Ba2SeH2 (I4/mmm), -0.5% biaxial strain in the (100) plane by HISS (remark: without LO-TO splitting) → highest zone-center phonon frequency 889 cm⁻¹
Pd3V (No. 221), (111) plane strained biaxially by +2.4%, remaining dimensions unchanged by optB88-vdW (remark: not the ground state) → net magnetic moment 0.33 μB per atom
In2BP3 (No. 119) by SOGGA → lowest optical phonon at the zone centre (negative if imaginary) 46.45 cm⁻¹
SiS2 (No. 20) by evGW0@r²SCAN → calculated smallest direct gap 4.565 eV
Bi2Te3-type In2Te3 (No. 166), [11-20] axis strained uniaxially by +4.5% by TM → density of states within about 0.2 eV of the Fermi level 0.270 states/eV per atom
VSi (No. 198), in the unit cell of CrSi by DFT-PBEsol → density of states within about 0.2 eV of the Fermi level 0.455 states/eV per atom
Al2Rh3Fe (No. 123) by hybrid DFT (HSE06) → volume 13.2 Å³ per atom
ZnNiIrTi (No. 119) by SevenNet-l3i5 (machine-learned potential) → volume 13.7 Å³ per atom
Mg2Pd3Sb (P-3m1), -1.2% biaxial strain in the (0001) plane by PET-MAD-S 1.6 (machine-learned potential) → lowest optical phonon at the zone centre (negative if imaginary) 79.61 cm⁻¹
Na3SbS4 (No. 215) by M11-L (remark: doubtful) → hole mass (harmonic mean over directions) 2.853 m_e
Bi2HfBaO8 (No. 12) by GW (G0W0 from r²SCAN) → calculated band gap 2.01 eV
Hf3Se2 (No. 139) by DFT (LDA) → volume 20.0 Å³ per atom
CuSc2O (R3m), +1.5% biaxial strain in the (0001) plane by hybrid DFT (HSE06) → density of states within about 0.2 eV of the Fermi level 0.519 states/eV per atom, mean Fermi velocity 2.889 10⁵ m/s, energy relative to the unstrained cell 4.424 meV/atom, mean in-plane stress, positive in tension 3.106 GPa
Sn2GeC5 (P3m1) by DFT (LDA) → density of states within about 0.2 eV of the Fermi level 0.040 states/eV per atom
Sc2NiSiO6 (No. 148) by DD-r²SCANH → calculated band gap 6.23 eV
Zr3Ba4O10 (No. 139) by DFT-PBEsol → shear modulus (Hill average) 75.87 GPa, Young's modulus (Hill average) 192.6 GPa, elastic constant C11 280.3 GPa, elastic constant C12 70.00 GPa, elastic constant C13 75.55 GPa
ordered Hf0.5Zr0.5O2 (No. 119), ε_biax = +1.5% in the (001) plane by DFT (r2SCAN) → energy relative to the unstrained cell 5.527 meV/atom, mean in-plane stress, positive in tension 4.309 GPa
La6As2SbBi3 (No. 12), pressurized to 3 GPa by DFT (r2SCAN) → lattice constant a 19.70 Å, lattice constant b 4.507 Å, lattice constant c 9.055 Å, density 7.359 g/cm³, mean distance to the nearest neighbour 3.134 Å, shortest distance from La to its first shell of neighbours 3.082 Å
La2TiNbGe2 (P-4m2) by hybrid DFT (HSE06) → bulk modulus 53 GPa
pilsenite (Bi4Te3) by PET-OMAD-S (machine-learned potential) → bulk modulus 35 GPa
BeAgVO4 (I-4) by DFT (LDA) (remark: doubtful) → hole mass (harmonic mean over directions) 2.238 m_e
MoTiC (No. 166) by SevenNet-0 (machine-learned potential) (remark: doubtful: the cell is unstable against strain in DFT) → shear modulus (Hill average) 65.33 GPa, Young's modulus (Hill average) 169.1 GPa, elastic constant C11 251.9 GPa, elastic constant C12 89.18 GPa, elastic constant C13 87.20 GPa, elastic constant C33 207.2 GPa
CaMoAsO6 (P312), on the lattice of BaMoAsO6 by PET-OMat-S (machine-learned potential) (remark: without LO-TO splitting) → highest zone-center phonon frequency 611 cm⁻¹
ZnBaS2O8 (No. 148) by hybrid DFT (HSE06) (remark: doubtful: it includes the strain energy of another functional's geometry) → formation energy -1.91 eV per atom
NiRh2CoLa2 (No. 12), [010] axis strained uniaxially by +1.6% by DFT (LDA) → density of states within about 0.2 eV of the Fermi level 0.818 states/eV per atom
PdNb (No. 51) by DFT-PBEsol → volume 15.8 Å³ per atom
ordered AlAs0.25Sb0.75 (No. 156) by PET-OMat-S (machine-learned potential) → lowest optical phonon at the zone centre (negative if imaginary) 42.03 cm⁻¹, mean lattice thermal conductivity at 300 K 23.23 W/(m K), lattice thermal conductivity across the c axis at 300 K 25.61 W/(m K), lattice thermal conductivity along the c axis at 300 K 18.48 W/(m K), mean lattice thermal conductivity at 300 K with a single isotope of each element 23.58 W/(m K)
PdRhTi4 (No. 123) by DFT-PBEsol → resistivity times mean free path, ρλ (in the basal plane) 10.54 10⁻¹⁶ Ω m², resistivity times mean free path, ρλ (along c) 23.38 10⁻¹⁶ Ω m², Poisson's ratio (Hill average) 0.310, longitudinal speed of sound in a polycrystal 5.975 km/s, transverse speed of sound in a polycrystal 3.137 km/s, elastic Debye temperature 421.6 K
InAl5P3Sb3 (P3m1) by HISS → calculated smallest direct gap 0.558 eV
Pt2Ru (No. 71) by PET-OMat-S (machine-learned potential) → volume 14.9 Å³ per atom
Ag4Cd2InGa (Cmmm) by r²SCAN+SOC → volume 18.6 Å³ per atom
ScSb3SeTe5 (No. 6) by r²SCAN+D3(BJ) → density 5.953 g/cm³, mean distance to the nearest neighbour 2.860 Å, lattice constant a 7.320 Å, lattice constant b 4.184 Å, lattice constant c 10.55 Å, β of the conventional cell 103.2 °